DFT results

1. Sc3Te2Se [P-3m1]: vdW-DF3-opt2 V/N 23.3 Å^3/atom
2. intermetallic Mg5PdIn [P4/mmm]: HISS lowest zone-center optical phonon frequency (negative if imaginary) 97.29 cm^-1
3. ordered Al0.25In0.75O [Amm2]: HISS electron effective mass m* 0.26 m0
4. Mo, -0.8% biaxial strain in the (111) plane: PET-OMAD-S (machine-learned potential) strain-induced change in total energy 1.937 meV per atom, mean in-plane normal stress in the tension-positive convention -2.532 GPa
5. ordered Cd0.5Hg0.5Te [P-4m2], 4 + 4 superlattice: r²SCAN density ρ 6.667 g cm⁻³, nearest-neighbor distance averaged over all atoms 2.841 Å, cell length a 4.652 Å, lattice parameter c 26.16 Å, average bond length from Cd to its 4 closest atoms 2.840 Å, average bond length from Hg to its 4 closest atoms 2.846 Å
6. intermetallic SrMgGaAl2 [Imm2]: TPSS density of states within about 0.2 eV of the Fermi energy 0.274 states/eV per atom
7. AuAt [F-43m]: HSE computed band gap 0.00 eV
8. tantalum fluoride (TaF4) [I4/mmm], -3% biaxial strain in the (001) plane: LDA (VWN) density of states within about 0.2 eV of the Fermi energy 0.553 states/eV per atom
9. Ca5NbO6 [C2/m], -1.2% uniaxial strain along [100]: PET-OMat-S (machine-learned potential) lowest zone-center optical phonon frequency (negative if imaginary) 152.4 cm^-1
10. Mo3Rh [P63/mmc]: PET-OMat-S (machine-learned potential) (remark: doubtful: the cell is unstable against strain in DFT) c11 -2109 GPa, c12 2599 GPa, c13 178.9 GPa, c33 340.7 GPa, c44 12.53 GPa
11. In3P2As [Pmn21]: PET-OMAD-S (machine-learned potential) Debye temperature from elastic wave velocities 269.6 K
12. HgZn3SeTe3 [Pmm2], +1.12% shear strain between [100] and [010]: Stillinger-Weber (force field) lowest zone-center optical phonon frequency (negative if imaginary) 46.61 cm^-1